DFT results

| Formula | Symmetry | Case | Functional | ΔH_f (E_F = E_VBM + E_g/2) [eV] |
|---|---|---|---|---|
| CdSiAsP | No. 24 | Al-on-Si substitution (AlSi), in the growth limit that most favours this defect | r2SCAN with HSE06 band edges | 0.18 |